Calculated properties

HSE gives Bi substituting for P in Cu3PS4 [Pmn21] (1 in 4) a calculated max. energy gap near EF of 1.359 eV and a calculated energy of the lowest unoccupied state relative to the highest occupied state of 0.852 eV.
GGA-PBEsol predicts that Be6Cd2Zn4Te11Br [Cm] (middle pair) (remark: doubtful) has a calculated max. energy gap near EF of 0.825 eV.
HSE gives Te incorporated on the Bi sublattice (Te_Bi) in a sheet of AlBiSe (aluminum bismuth selenide) (substituted fraction x = 1/12) a calculated max. energy gap near EF of 1.177 eV and a calculated energy of the lowest unoccupied state relative to the highest occupied state of 0.000 eV.
GW (G0W0 from r2SCAN) gives reidite (zirconium silicate) [I41/a] a calculated max. energy gap near EF of 6.292 eV and a calculated energy of the lowest unoccupied state relative to the highest occupied state of 6.292 eV. In the lab, ZrSiO4 (body-centred tetragonal, I41/amd) shows a band gap of 6.5 eV (approximate).
PBE0-1/3 gives a neutral Te vacancy (V_Te) (next to 3 Be and 1 Zn) in MgBeZnTe3 (magnesium beryllium zinc telluride) [P3m1] (simulation box of 24 atoms) a calculated max. energy gap near EF of 3.010 eV and a calculated energy of the lowest unoccupied state relative to the highest occupied state of 3.010 eV.
MGGAC predicts that a neutral Te vacancy (V_Te) in RhTe6Cl3 [R-3c] (simulation box of 40 atoms) has a calculated max. energy gap near EF of 1.363 eV and a calculated energy of the lowest unoccupied state relative to the highest occupied state of 1.363 eV.
HSE gives S incorporated on the O sublattice (S_O) in scandium oxyfluoride (ScOF) [P41212] (substituted fraction x = 1/16) a calculated max. energy gap near EF of 4.639 eV and a calculated energy of the lowest unoccupied state relative to the highest occupied state of 4.639 eV.
LDA gives S incorporated on the I sublattice (S_I) in RbH2SeI [Pmma] (substituted fraction x = 1/8) a calculated max. energy gap near EF of 2.717 eV and a calculated energy of the lowest unoccupied state relative to the highest occupied state of 0.063 eV.